Simulation summary

[rev-vdW-DF2] solid C3H12BN (SMILES [BH3-][N+](C)(C)C), molecular crystal, space group R3m, 1 formula unit per primitive cell: average B-N bond distance = 1.617 Å, shortest intermolecular B···H distance = 2.95 Å, shortest intermolecular C···H distance = 2.94 Å, intermolecular d_min(H···H) = 2.49 Å